Computed values

compound & symmetry & system & method & result \\
\hline
KAgZrS₃ & Cmcm & - & PET-OMAD-S+D3(BJ) (machine-learned potential) & minimum optical phonon frequency ω_min at the Γ point (imaginary modes negative) 54.19 1/cm \\
germanium monoselenide (GeSe) & - & two-dimensional (2D) nanosheet, biaxial in-plane strain ε = +3% & GGA-PBE & minimum optical phonon frequency ω_min at the Γ point (imaginary modes negative) 73.02 1/cm \\
MgZn₂HgSe₄ & Pmm2 & - & PBE+D3(BJ) & minimum optical phonon frequency ω_min at the Γ point (imaginary modes negative) 19.52 1/cm \\
YInN₂ & P4/mmm & - & GGA-PBEsol & minimum optical phonon frequency ω_min at the Γ point (imaginary modes negative) 115.0 1/cm \\
rutile-type tungsten(IV) oxide & - & - & GGA-PBEsol & minimum optical phonon frequency ω_min at the Γ point (imaginary modes negative) 138.1 1/cm \\
KLaTi₂O₆ & P4/mmm & shear strain of +1.2% between the [100] and [001] directions & GGA-PBEsol & minimum optical phonon frequency ω_min at the Γ point (imaginary modes negative) 32.70 1/cm; average high-frequency dielectric constant 6.462; n_avg (long-wavelength limit, mean over directions) 2.542 \\
ordered Cd₀.₇₅Zn₀.₂₅S & P-43m & shear strain of +3% between the [001] and [110] directions & GGA-PBEsol & minimum optical phonon frequency ω_min at the Γ point (imaginary modes negative) 53.14 1/cm \\
Ir₂ZnB₂ & I4/mmm & (001) biaxial strain, ε = -3.6% & GGA-PBE & minimum optical phonon frequency ω_min at the Γ point (imaginary modes negative) 123.4 1/cm \\
Sc7AlN8 & C2/m & - & SevenNet-0 (machine-learned potential) & minimum optical phonon frequency ω_min at the Γ point (imaginary modes negative) 131.2 1/cm \\
CrFe₂Ni & P4mm & - & PET-OMat-S (machine-learned potential) & minimum optical phonon frequency ω_min at the Γ point (imaginary modes negative) 133.1 1/cm \\
Rb₂CdF₂Cl₂ & P4/mmm & - & PET-MAD-S 1.6+D3(BJ) (machine-learned potential) & minimum optical phonon frequency ω_min at the Γ point (imaginary modes negative) 52.23 1/cm \\
Sr₂Fe₂O₅ & P4/mmm & - & SevenNet-l3i5 (machine-learned potential) & minimum optical phonon frequency ω_min at the Γ point (imaginary modes negative) 85.96 1/cm \\